[r2SCAN+rVV10] low-cristobalite SiO₂(101) surface with 4.9 F per 100 Å², etch step (*O)2SiF2 + CF4(g) → (*O)SiF3 + *OCF3 (CF4 breaking the Si-O back bond; once the site has reacted with 1 HF), cell area 1.63 nm² (remark: charges from the smooth valence density): total Bader charge of the gas-derived atoms at the transition state = -0.05 e, sum of the Bader charges of the atoms from the gas phase (products adsorbed) = -0.27 e